Relaxed structures from a DFT study of NO adsorbed on Al/Cu-terminated θ-CuAl2(101)

They can include metastable forms and reference structures, such as a clean host or a free molecule. Learned potentials proposed many of the starting structures, and made any amorphous part.

A slab (Al48Cu24NO), relaxed in rev-vdW-DF2 with the first 30 atoms held:
74
Lattice="12.0884 0 0 -3.0221 11.6434 0 0 0 20" pbc="T T F"
Al 3.979 2.763 6
Al 10.023 2.763 6
Al 0.957 6.644 6
Al 7.001 6.644 6
Al -2.065 10.525 6
Al 3.979 10.525 6
Cu 0 1.254 6.348
Cu 6.044 1.254 6.348
Cu 3.022 5.135 6.348
Cu 9.066 5.135 6.348
Cu 0 9.016 6.348
Cu 6.044 9.016 6.348
Al 0.957 3.626 6.696
Al 7.001 3.626 6.696
Al 3.979 7.507 6.696
Al 10.023 7.507 6.696
Al 0.957 11.388 6.696
Al 7.001 11.388 6.696
Al 2.065 1.235 7.896
Al 8.11 1.235 7.896
Al -0.957 5.116 7.896
Al 5.088 5.116 7.896
Al 2.065 8.997 7.896
Al 8.11 8.997 7.896
Cu 3.022 3.607 8.244
Cu 9.066 3.607 8.244
Cu 0 7.488 8.244
Cu 6.044 7.488 8.244
Cu 3.022 11.369 8.244
Cu 9.066 11.369 8.244
Al 5.043 2.078 8.623
Al 11.101 2.085 8.576
Al 2.056 5.981 8.578
Al 8.085 5.975 8.591
Al -0.959 9.836 8.572
Al 5.076 9.841 8.611
Al 0.92 3.592 9.724
Al 10.027 7.457 9.744
Al 7.018 3.57 9.763
Al 3.992 7.457 9.752
Al 0.959 11.33 9.772
Al 7.006 11.325 9.79
Cu -0.007 5.938 10.141
Cu 6.034 5.933 10.138
Cu 9.062 9.793 10.11
Cu 2.944 2.05 10.203
Cu 9.074 2.051 10.16
Cu 3.005 9.806 10.153
Al 0.983 0.472 10.455
Al 6.985 0.489 10.517
Al 3.976 4.398 10.507
Al 10.009 4.457 10.476
Al 1.026 8.218 10.477
Al 6.998 8.315 10.527
Al -0.953 9.658 11.607
Al 5.022 2.024 11.672
Al 2.022 5.852 11.71
Al 8.056 5.954 11.661
Al 5.082 9.751 11.68
Cu 9.037 0.397 12.031
Al 10.87 2.225 11.981
Cu 6.096 4.319 12.02
Cu -0.049 4.398 12.042
Cu 3.066 8.164 12.029
Cu 3.075 0.333 12.06
Cu 9.058 8.309 12.07
N 0.111 0.846 12.178
Al 1.786 2.855 12.334
Al 4.727 6.415 12.332
Al -1.369 6.512 12.335
Al 7.702 2.502 12.369
Al 1.697 10.233 12.358
Al 8.175 10.765 12.381
O 1.313 1.216 13.039

A slab (Al48Cu24NO), relaxed in rev-vdW-DF2 with the first 30 atoms held:
74
Lattice="12.0884 0 0 -3.0221 11.6434 0 0 0 20" pbc="T T F"
Al 3.979 2.763 6
Al 10.023 2.763 6
Al 0.957 6.644 6
Al 7.001 6.644 6
Al -2.065 10.525 6
Al 3.979 10.525 6
Cu 0 1.254 6.348
Cu 6.044 1.254 6.348
Cu 3.022 5.135 6.348
Cu 9.066 5.135 6.348
Cu 0 9.016 6.348
Cu 6.044 9.016 6.348
Al 0.957 3.626 6.696
Al 7.001 3.626 6.696
Al 3.979 7.507 6.696
Al 10.023 7.507 6.696
Al 0.957 11.388 6.696
Al 7.001 11.388 6.696
Al 2.065 1.235 7.896
Al 8.11 1.235 7.896
Al -0.957 5.116 7.896
Al 5.088 5.116 7.896
Al 2.065 8.997 7.896
Al 8.11 8.997 7.896
Cu 3.022 3.607 8.244
Cu 9.066 3.607 8.244
Cu 0 7.488 8.244
Cu 6.044 7.488 8.244
Cu 3.022 11.369 8.244
Cu 9.066 11.369 8.244
Al 5.088 2.085 8.611
Al 11.114 2.065 8.577
Al 2.036 5.964 8.609
Al 8.096 5.977 8.581
Al -0.966 9.861 8.581
Al 5.073 9.863 8.576
Al 0.974 3.541 9.746
Al 0.967 11.331 9.747
Al 7.013 11.333 9.738
Al 7.014 3.573 9.789
Al 3.997 7.46 9.753
Al 10.026 7.47 9.771
Cu 3.011 2.035 10.149
Cu 6.038 5.916 10.129
Cu 3.02 9.817 10.133
Cu 9.062 9.823 10.141
Cu 9.065 2.048 10.151
Cu -0.05 5.926 10.183
Al 0.963 0.493 10.5
Al 7.003 0.531 10.522
Al 10.088 4.332 10.491
Al 3.946 4.381 10.499
Al 0.964 8.29 10.489
Al 7.026 8.293 10.477
Al 5.053 9.776 11.631
Al 5.077 1.965 11.699
Al 11.081 2 11.724
Al 2.025 5.963 11.663
Al -0.988 9.755 11.661
Cu 3.056 0.405 12.025
Cu 9.065 0.433 12.012
Cu 0.201 4.3 12.014
Cu 5.956 4.269 12.022
Al 7.746 6.08 11.97
Cu 3.069 8.219 12.022
Cu 9.087 8.23 12.038
N 9.281 4.975 12.155
Al 1.706 10.312 12.333
Al 7.724 10.325 12.335
Al 1.678 2.436 12.385
Al 7.925 2.734 12.398
Al -1.421 6.359 12.402
Al 4.689 6.408 12.352
O 9.192 3.837 13.086
